hydroxylated (101) face of α-cristobalite SiO2 with 4.9 OH nm⁻² present as single silanols, band of the Hf-O stretch of O bonded to Al and Hf (mixed with the Al-O stretch of O bonded to Al and Hf; one mode per cell) at the reacting site after the step Al-O-H* + HfCl4 → Al-O-HfCl3* + HCl (earlier: AlMe3 monomer binds at O-H and loses Me as CH4, then H2O replaces the grafted group's Me with OH, releasing CH4 (twice)), 1.6 nm² cell by r2SCAN+rVV10 (remark: the product may have lower forms) → mean length of the stretching bonds 1.869 Å, Cartesian force constant between the bond's two atoms (along the bond) 29.1 eV/Å², share of the named motion in the band 41 %